{"formula": "SnGeBi2Sb2Te8", "sg": "C2/m, No. 12", "xc": "DFT-PBEsol", "density of states within about 0.4 eV of the Fermi energy [states/eV per atom]": 0.449}
{"formula": "CsSbS2", "sg": "P21/c, No. 14", "case": "Cl dopant on a S site (Cl_S) (6-fold site), dopant: Cl, 12.5%", "xc": "mBJ", "total magnetization of the cell [Bohr magnetons]": 1, "maximum local spin moment [Bohr magnetons]": 0.331}
{"formula": "tetragonal LaNbO4", "xc": "vdW-DF", "formation energy [eV/atom]": -3.38}
{"formula": "SnGeSSe", "sg": "R3m, No. 160", "xc": "PET-MAD-S 1.6 (machine-learned potential)", "remark": "doubtful: it relaxed to a cell whose proportions differ from the given one's by over 8%", "formation energy [eV/atom]": -0.29}